DFT results

DFT (r2SCAN) run on gallium zinc oxide (amorphous, 1 Ga per 1 Zn), O atom (bonded to 1 Ga and 2 Zn; to 1 Ga and 3 Zn without the defect; 3.24 Å from the defect) at an O vacancy (charge +2; the missing O was bonded to 2 Ga and 1 Zn; nearest metals Zn at 2.5 Å, Ga at 2.9 Å, Ga at 2.9 Å, Zn at 2.9 Å and Ga at 3.1 Å) (remark: such values missed their lab check; a learned potential made the glass; includes a lasting rearrangement of the glass) finished: ¹⁷O quadrupole coupling constant (C_Q) = 4.63 MHz, η (EFG) = 0.64